First-principles data

We ran DFT (r2SCAN) on Hf2MnAu (P4/mmm) (on the lattice of Hf2MoAu) and found that its min. optical phonon freq. at Γ (imag. as negative) is 79.64 cm^-1.
We ran DFT (PBEsol) on TiFe₄Pd (F-43m, No. 216) (on the lattice of ZrFe4Pd) (remark: doubtful) and found that its magnetization M is 1.33 μB per atom.
We ran N12 on RhPtAl₂ (Cmmm, No. 65) and found that its min. optical phonon freq. at Γ (imag. as negative) is 70.35 cm^-1.
We ran DFT (PBEsol) on RbScTe2 (P63/mmc) and found that its E_f is -1.23 eV per atom.
When Ti₂VSi₂ (P4/mbm, No. 127) is calculated with DFT (r2SCAN), the mean density of states in a window of roughly ±0.2 eV centred on EF is 0.495 states/eV per atom.
We ran DFT (r2SCAN) on inverse Heusler Fe₂CoSi (F-43m, No. 216) (-0.75% biaxial strain in the (001) plane) and found that its volume is 10.7 Å³ per atom.
We ran DFT (PBEsol) on HgPbSSe (P63mc) and found that its mh* (harmonic average over directions) is 0.524 mₑ.
When Ag4Zn2Si2Se3S5 (P1) (+3% uniaxial strain along [100]) is calculated with DFT (PBEsol) (remark: without LO-TO splitting), the highest Γ-point phonon frequency is 492 cm^-1.